Computed values

## O in place of one N atom 4.3 Å below the TiN(100) surface
RPBE on rescaled rev-vdW-DF2 geometries results
remark: the same calculation in rev-vdW-DF2 missed its lab check on pure metals; run without spin, though it may be magnetic
substitution energy (O taken from gaseous H2O minus H2, N returned to gaseous NH3 minus 3/2 H2): -0.06 eV

## substitutional Cu at a site 4.4 Å below the Ir(111) surface
BEEF-vdW on rescaled rev-vdW-DF2 geometries results
remark: the same calculation in rev-vdW-DF2 missed its lab check on pure metals
substitutional energy of Cu at the Ir site (μ_Cu and μ_Ir from the pure solids): 0.63 eV

## Sb in place of one Ti atom 1.3 Å below the Al-terminated Al3Ti(110) surface, Sb relaxes off the site
RPBE on rescaled rev-vdW-DF2 geometries results
remark: the same calculation in rev-vdW-DF2 missed its lab check on pure metals
substitution energy of Sb for Ti (Sb referenced to gas-phase SbH₃ minus 3/2 H₂, Ti to solid Ti): 0.64 eV
E_segr from a like site at 4.0 Å depth to this site (negative if exothermic): -0.70 eV

## single Cu_Al defect in the first atomic layer of Al₃Sc(111) (Al/Sc termination)
r2SCAN+rVV10 on rescaled rev-vdW-DF2 geometries results
remark: the same calculation in rev-vdW-DF2 missed its lab check on pure metals
substitutional energy of Cu at the Al site (μ_Cu and μ_Al from the pure solids): 0.67 eV
E_segr from a like site at 4.9 Å depth to this site (negative if exothermic): 0.30 eV

## substitutional Mo at the Ir site 0.6 Å below the Si-terminated IrSi(011) surface, axis convention b < a < c
RPBE on rescaled rev-vdW-DF2 geometries results
remark: the same calculation in rev-vdW-DF2 missed its lab check on pure metals
substitutional energy of Mo at the Ir site (μ_Mo and μ_Ir from the pure solids): 1.65 eV
E_segr from a like site at 3.5 Å depth to this site (negative if exothermic): 0.33 eV

## Br in place of one Ta atom in the top plane of the Ta(110) surface, Br relaxes off the site
rev-vdW-DF2 results
remark: this method missed its lab check on pure metals
energy to replace one tantalum atom with bromine, referred to gaseous HBr less half a molecule of H₂ and to solid tantalum: -1.45 eV
E_segr from a like site at 4.6 Å depth to this site (negative if exothermic): -3.57 eV

## O in place of one Mo atom 1.1 Å below the Si-terminated tetragonal MoSi2(112) surface, O relaxes off the site
r2SCAN+rVV10 on rescaled rev-vdW-DF2 geometries results
remark: the same calculation in rev-vdW-DF2 missed its lab check on pure metals; metastable, as the impurity lies over 1 eV lower away from the site
O-for-Mo substitutional energy with μ(O) = E(H₂O, gas) − E(H₂, gas) and μ(Mo) = E(solid Mo) per atom: 3.06 eV
E_segr from a like site at 5.0 Å depth to this site (negative if exothermic): -0.98 eV

## In_Pd in the outermost atomic layer of Pd(100)
BEEF-vdW on rescaled rev-vdW-DF2 geometries results
remark: the same calculation in rev-vdW-DF2 missed its lab check on pure metals
substitution energy of In for Pd (In referenced to gas-phase InH₃ minus 3/2 H₂, Pd to solid Pd): -4.07 eV
E_segr from a like site at 3.9 Å depth to this site (negative if exothermic): -0.09 eV